LAK with a full core hole on r2SCAN geometries predicts that an O atom (neighbours Ga at 1.80 Å (which has 4 O), Zn at 1.95 Å (4 O), Zn at 1.98 Å (4 O); 3.4 Å from the defect) at an O vacancy (charge 0; the missing O was bonded to 2 Ga and 1 Zn; nearest metals Ga at 1.5 Å, Ga at 1.7 Å, Zn at 2.5 Å, Ga at 3.5 Å and Ga at 3.8 Å) in amorphous Ga-Zn oxide (Ga:Zn = 1:1) (1 eV broadening, energy scale calibrated to ZnO's measured peak) (remark: not checked against measurements; a learned potential made the glass) has an oxygen K-edge photoabsorption cross section at peak 1 of 4 of 0.97 Mb, a cross section at the 2nd of 4 maxima in the O K-edge NEXAFS of 0.75 Mb, an O K-edge NEXAFS cross section at the 3rd of 4 maxima of 0.46 Mb and a σ_abs at the 4th of 4 O K-edge maxima of 0.42 Mb. LAK with a full core hole on r2SCAN geometries predicts that an O atom (neighbours Ga at 1.88 Å (which has 4 O), Zn at 2.00 Å (4 O), Zn at 2.06 Å (4 O), In at 2.37 Å (7 O)) in amorphous multicomponent oxide with In, Ga and Zn cations in a mole ratio of 1:2:1 (defect-free, quenched sample 5, 1 eV broadening, energy scale calibrated to ZnO's measured peak) (remark: not checked against measurements; a learned potential made the glass) has an oxygen K-edge photoabsorption cross section at peak 1 of 3 of 1.08 Mb, a cross section at the 2nd of 3 maxima in the O K-edge NEXAFS of 1.13 Mb and an O K-edge NEXAFS cross section at the 3rd of 3 maxima of 0.40 Mb. r2SCAN with a full core hole predicts that an O atom (neighbours In at 2.07 Å (which has 6 O), In at 2.16 Å (6 O), In at 2.23 Å (6 O), In at 2.41 Å (6 O)) in amorphous multicomponent oxide with In, Ga and Zn cations in a mole ratio of 4:1:1 (defect-free, quenched sample 7, 1 eV broadening, energy scale calibrated to ZnO's measured peak) (remark: not checked against measurements; a learned potential made the glass) has an oxygen K-edge photoabsorption cross section at peak 1 of 4 of 0.92 Mb, a cross section at the 2nd of 4 maxima in the O K-edge NEXAFS of 0.52 Mb, an O K-edge NEXAFS cross section at the 3rd of 4 maxima of 0.84 Mb and a σ_abs at the 4th of 4 O K-edge maxima of 0.86 Mb. LAK with a full core hole on r2SCAN geometries gives an O atom (of a hydroxyl; neighbours Ga at 1.93 Å (which has 4 O), Zn at 2.09 Å (4 O); H at 0.971 Å; 0.97 Å from the defect) at interstitial H (charge +1; as a hydroxyl; nearest metals Ga at 2.5 Å, Zn at 2.6 Å, In at 3.0 Å, Zn at 3.0 Å and Zn at 3.1 Å) in amorphous multicomponent oxide with In, Ga and Zn cations in a mole ratio of 1:3:6 (1 eV broadening, energy scale calibrated to ZnO's measured peak) (remark: not checked against measurements; a learned potential made the glass) an O K-edge XAS cross section at the maximum of the sole peak of 1.91 Mb. r2SCAN with half a core hole predicts that an O atom (neighbours Ga at 1.91 Å (which has 4 O), Zn at 2.08 Å (4 O), In at 2.25 Å (5 O), In at 2.31 Å (5 O); 2.26 Å from the defect) at an O vacancy (charge +2; the missing O was bonded to 1 In and 2 Ga; nearest metals In at 2.2 Å, Ga at 2.2 Å, Ga at 2.3 Å, In at 3.4 Å and Zn at 3.4 Å) in amorphous multicomponent oxide with In, Ga and Zn cations in a mole ratio of 2:3:1 (1 eV broadening, energy scale calibrated to ZnO's measured peak) (remark: not checked against measurements; a learned potential made the glass) has an oxygen K-edge photoabsorption cross section at peak 1 of 3 of 1.05 Mb, a cross section at the 2nd of 3 maxima in the O K-edge NEXAFS of 1.01 Mb and an O K-edge NEXAFS cross section at the 3rd of 3 maxima of 0.46 Mb. r2SCAN with a full core hole gives an O atom (neighbours Ga at 1.92 Å (which has 4 O), Ga at 2.00 Å (4 O), Ga at 2.01 Å (5 O), Ga at 2.34 Å (5 O); 2.07 Å from the defect) at an O vacancy (charge +2; the missing O was bonded to 3 Ga; nearest metals Ga at 1.7 Å, Ga at 2.1 Å, Ga at 2.8 Å, Ga at 3.1 Å and Ga at 3.6 Å) in am-Ga2O3 (1 eV broadening, energy scale calibrated to ZnO's measured peak) (remark: not checked against measurements; a learned potential made the glass; includes a lasting rearrangement of the glass) an oxygen K-edge photoabsorption cross section at peak 1 of 2 of 1.18 Mb and a cross section at the 2nd of 2 maxima in the O K-edge NEXAFS of 0.78 Mb. LAK with a full core hole on r2SCAN geometries predicts that an O atom (neighbours Ga at 1.86 Å (which has 4 O), Ga at 1.92 Å (5 O), In at 2.05 Å (5 O)) in non-crystalline In-Ga oxide of metal composition In:Ga = 1:5 (defect-free, quenched sample 1, 1 eV broadening, energy scale calibrated to ZnO's measured peak) (remark: not checked against measurements; a learned potential made the glass) has an oxygen K-edge photoabsorption cross section at peak 1 of 4 of 0.81 Mb, a cross section at the 2nd of 4 maxima in the O K-edge NEXAFS of 0.83 Mb, an O K-edge NEXAFS cross section at the 3rd of 4 maxima of 0.83 Mb and a σ_abs at the 4th of 4 O K-edge maxima of 0.46 Mb. r2SCAN with a full core hole predicts that an O atom (neighbours Ga at 1.81 Å (which has 5 O), Zn at 1.92 Å (4 O), Zn at 1.93 Å (4 O); 3.36 Å from the defect) at an O vacancy (charge 0; the missing O was bonded to 2 In and 1 Ga; nearest metals Ga at 1.2 Å, In at 1.8 Å, In at 2.6 Å, Ga at 3.3 Å and Zn at 3.6 Å) in amorphous InGaZnO4 with a low mass density of 5.53 g cm⁻³ (1 eV broadening, energy scale calibrated to ZnO's measured peak) (remark: not checked against measurements; a learned potential made the glass) has an oxygen K-edge photoabsorption cross section at peak 1 of 2 of 1.06 Mb and a cross section at the 2nd of 2 maxima in the O K-edge NEXAFS of 1.04 Mb. r2SCAN with a full core hole gives an O atom (of a hydroxyl; neighbours Zn at 2.03 Å (which has 5 O), In at 2.27 Å (6 O), In at 2.36 Å (5 O); H at 0.984 Å; 0.98 Å from the defect) at interstitial H (charge +1; as a hydroxyl; nearest metals Zn at 2.5 Å, Zn at 2.6 Å, Zn at 2.6 Å, In at 2.6 Å and In at 2.8 Å) in non-crystalline In-Zn oxide of metal composition In:Zn = 1:1 (1 eV broadening, energy scale calibrated to ZnO's measured peak) (remark: not checked against measurements; a learned potential made the glass) an oxygen K-edge photoabsorption cross section at peak 1 of 3 of 0.87 Mb, a cross section at the 2nd of 3 maxima in the O K-edge NEXAFS of 0.96 Mb and an O K-edge NEXAFS cross section at the 3rd of 3 maxima of 1.11 Mb. r2SCAN with a full core hole predicts that an O atom (neighbours In at 2.07 Å (which has 5 O), In at 2.08 Å (5 O), In at 2.09 Å (5 O)) in amorphous multicomponent oxide with In, Ga and Zn cations in a mole ratio of 2:1:2 (defect-free, quenched sample 5, 1 eV broadening, energy scale calibrated to ZnO's measured peak) (remark: not checked against measurements; a learned potential made the glass) has an oxygen K-edge photoabsorption cross section at peak 1 of 3 of 1.01 Mb, a cross section at the 2nd of 3 maxima in the O K-edge NEXAFS of 0.73 Mb and an O K-edge NEXAFS cross section at the 3rd of 3 maxima of 0.54 Mb. r2SCAN with a full core hole gives an O atom (neighbours Ga at 1.81 Å (which has 4 O), Zn at 1.88 Å (4 O), Zn at 2.06 Å (5 O)) in non-crystalline Ga-Zn oxide of metal composition Ga:Zn = 1:2 (defect-free, quenched sample 6, rearranged to a lower form, 1 eV broadening, energy scale calibrated to ZnO's measured peak) (remark: not checked against measurements; a learned potential made the glass) an oxygen K-edge photoabsorption cross section at peak 1 of 4 of 1.09 Mb, a cross section at the 2nd of 4 maxima in the O K-edge NEXAFS of 0.75 Mb, an O K-edge NEXAFS cross section at the 3rd of 4 maxima of 0.58 Mb and a σ_abs at the 4th of 4 O K-edge maxima of 0.47 Mb. r2SCAN with half a core hole gives an O atom (of a hydroxyl; neighbours In at 2.19 Å (which has 6 O), In at 2.22 Å (6 O), In at 2.25 Å (6 O); H at 1.012 Å; 1.01 Å from the defect) at interstitial H (charge +1; as a hydroxyl; nearest metals In at 2.6 Å, In at 2.7 Å, In at 2.8 Å, In at 2.9 Å and In at 3.0 Å) in amorphous In-Zn oxide (In:Zn = 2:1) (1 eV broadening, energy scale calibrated to ZnO's measured peak) (remark: not checked against measurements; a learned potential made the glass) an oxygen K-edge photoabsorption cross section at peak 1 of 2 of 0.77 Mb and a cross section at the 2nd of 2 maxima in the O K-edge NEXAFS of 1.52 Mb. r2SCAN with a full core hole predicts that an O atom (of a hydroxyl; neighbours Zn at 1.88 Å (which has 4 O), In at 2.13 Å (5 O); H at 1.016 Å; 1.02 Å from the defect) at interstitial H (charge +1; as a hydroxyl; nearest metals Zn at 2.3 Å, In at 2.7 Å, Zn at 2.8 Å, In at 2.9 Å and Zn at 3.0 Å) in non-crystalline In-Zn oxide of metal composition In:Zn = 1:2 (1 eV broadening, energy scale calibrated to ZnO's measured peak) (remark: not checked against measurements; a learned potential made the glass; includes a lasting rearrangement of the glass) has an oxygen K-edge photoabsorption cross section at peak 1 of 3 of 0.77 Mb, a cross section at the 2nd of 3 maxima in the O K-edge NEXAFS of 1.17 Mb and an O K-edge NEXAFS cross section at the 3rd of 3 maxima of 0.55 Mb. LAK with a full core hole on r2SCAN geometries gives an O atom (neighbours Zn at 1.82 Å (which has 3 O), Zn at 2.00 Å (4 O), Zn at 2.06 Å (4 O), Zn at 2.16 Å (4 O); 2.46 Å from the defect) at an O vacancy (charge +2; the missing O was bonded to 4 Zn; nearest metals Zn at 2.1 Å, Zn at 2.3 Å, Zn at 2.3 Å, Zn at 2.4 Å and Zn at 2.9 Å) in non-crystalline Ga-Zn oxide of metal composition Ga:Zn = 1:5 (1 eV broadening, energy scale calibrated to ZnO's measured peak) (remark: not checked against measurements; a learned potential made the glass) an oxygen K-edge photoabsorption cross section at peak 1 of 5 of 0.85 Mb, a cross section at the 2nd of 5 maxima in the O K-edge NEXAFS of 0.78 Mb, an O K-edge NEXAFS cross section at the 3rd of 5 maxima of 0.82 Mb, a σ_abs at the 4th of 5 O K-edge maxima of 0.45 Mb and a σ_abs at the 5th of 5 O K-edge maxima of 0.49 Mb. r2SCAN with half a core hole gives an O atom (neighbours Ga at 1.82 Å (which has 4 O), Ga at 1.88 Å (4 O), Zn at 1.99 Å (4 O)) in amorphous Ga-Zn oxide (Ga:Zn = 5:1) (defect-free, quenched sample 3, 1 eV broadening, energy scale calibrated to ZnO's measured peak) (remark: not checked against measurements; a learned potential made the glass) an oxygen K-edge photoabsorption cross section at peak 1 of 4 of 1.33 Mb, a cross section at the 2nd of 4 maxima in the O K-edge NEXAFS of 1.23 Mb, an O K-edge NEXAFS cross section at the 3rd of 4 maxima of 0.60 Mb and a σ_abs at the 4th of 4 O K-edge maxima of 0.52 Mb. r2SCAN with half a core hole predicts that an O atom (of a hydroxyl; neighbours Zn at 1.94 Å (which has 4 O), In at 2.07 Å (6 O); H at 1.001 Å; 1.0 Å from the defect) at interstitial H (charge +1; as a hydroxyl; nearest metals Zn at 2.4 Å, Zn at 2.5 Å, In at 2.6 Å, In at 2.9 Å and Zn at 2.9 Å) in non-crystalline In-Zn oxide of metal composition In:Zn = 1:3 (1 eV broadening, energy scale calibrated to ZnO's measured peak) (remark: not checked against measurements; a learned potential made the glass; includes a lasting rearrangement of the glass) has an O K-edge XAS cross section at the maximum of the sole peak of 1.34 Mb.